* TlSmP2Se6 (P21, monoclinic): r2SCAN and r2SCAN+rVV10 (remark: signs depend on the cell's orientation) ions' part of the Pockels coefficient (r22) -1.20 pm/V, ions' part of the Pockels coefficient (r61) -0.60 pm/V, ions' part of the Pockels coefficient (r12) -0.19 pm/V, ions' part of the Pockels coefficient (r63) 0.20 pm/V, ions' part of the Pockels coefficient (r43) 0.35 pm/V, ions' part of the Pockels coefficient (r41) 0.05 pm/V
* W3MoSe4S4 (P-6m2, hexagonal): r2SCAN and r2SCAN+rVV10 (remark: signs depend on the cell's orientation) ions' part of the Pockels coefficient (r22) 0.02 pm/V